Computed values

* Y2ScInN4 (P2/m), -2.4% biaxial strain in the (001) plane: PBE m_e* 0.27 m_0
* TiSiC2 (P3m1), at 6 GPa: PBEsol m_e* 0.89 m_0
* InF3 (indium(III) fluoride) (Pm-3m), -3% isotropic strain within the (110) plane: PW91 m_e* 0.41 m_0
* Li2TaNbO6 (lithium tantalum niobium oxide) (R3), ε_biax = +2% in the (0001) plane, all other strains zero: PBEsol (remark: doubtful: differences from other cells or methods may come from unequal k-meshes, smearings or other settings) m_e* 1.24 m_0